[r2SCAN+rVV10 with HSE06 band edges] rhombohedral ZnSnF₆(112̄0)/orthorhombic BaTiO₃(100) stack: valence offset (film less substrate) = -2.74 eV, conduction offset (film less substrate) = 0.0737 eV